Simulation summary

## magnesium cadmium zinc sulfide (MgCdZn2S4) in P3m1, -1.5% axial strain in the [11-20] direction
PBE+D3(BJ) results
cell volume per atom: 21.8 Å³/atom

## Au-In-Sn compound Au4InSn in C2
DFT (PBEsol) results
formation enthalpy: -0.12 eV atom⁻¹

## strontium lead hafnium oxide (Sr2PbHf3O9) in P4/mmm, under +1.2% shear between [100] and [001]
DFT (PBE) results
calculated direct band gap: 3.173 eV

## Hg2SSe in P3m1, -0.75% biaxial strain in the (0001) plane
Stillinger-Weber (force field) results
total energy per atom referenced to zero strain: 0.934 meV per atom
mean biaxial stress (tension positive): -0.752 GPa

## Sr2SbVO6 in Pm
vdW-DF-C09 results
magnetization M: 0.07 μ_B/atom

## ordered AlAs0.5Sb0.5 in P3m1
PET-OMat-S+D3(BJ) (machine-learned potential) results
bulk modulus: 62 GPa

## AuNbO7Se2 in Cmcm
B3LYP results
calculated VBM–CBM gap: 2.20 eV

## monoclinic HfO2
DFT (PBE) results
CBM effective mass: 1.48 m₀